DFT results

We ran DD-r2SCAN on Sn on Hf's site next to a vacancy of O in monoclinic HfO2 in P21/c (on the O site with 3 Hf neighbours at a mean 2.08 Å, net spin 1 μB at charge -1 and 0 μB at charge -2) (remark: such barriers missed their lab check, and real ones can be far lower) and found that its electron capture barrier E_b (classical, CCD, initial charge state q = -1) is 0.01 eV and its E_b (Marcus), electron capture, q = -1 is 0.01 eV.
We ran HSE on interstitial Au in 4H-SiC in P63mc (remark: a lower state may be missing; spin-orbit coupling matters here, and is left out; less sure for a partly filled d or f shell; the host's gap may be too narrow; the guest may have taken a host atom's site; this method missed its lab check) and found that its charge-state transition level (1+/2+) referenced to the VBM is 0.55 eV and its charge-state transition level (1+/2+) under the CBM is 2.59 eV.
When a surface Mo atom (bonded to 10 Mo, and to O and C of the adsorbate; 0.1 Å above the adsorbate-free surface's top heavy atom; one of 3 alike) beside intact adsorbed Mo(CO)6 on pristine molybdenum (110) substrate (adsorbed at a surface density of 0.89 × 10¹⁴ per cm²) is calculated with r2SCAN ΔSCF on r2SCAN+rVV10 geometries (remark: its lab check passed, but had no case like this; partly dissociated, with a bond stretched by over 18%), the Mo 3d5/2 core-level binding energy relative to E_F (calibrated against one experimental peak) is 227.97 eV, the Mo 3d5/2 chemical shift referenced to the substrate's own Mo 3d5/2 line is 0.08 eV, the Mo 3d5/2 initial-state shift vs. the substrate line is 0.19 eV and the Mo 3d5/2 XPS shift due to final-state effects, measured from the substrate's own peak is -0.11 eV.
We ran rev-vdW-DF2 on a Rh adatom on bare RuAl(110) (remark: the same calculation in r2SCAN+rVV10 missed its lab check on metal adatoms) and found that its E_ad, free-atom reference (negative for exothermic adsorption) is -5.241 eV.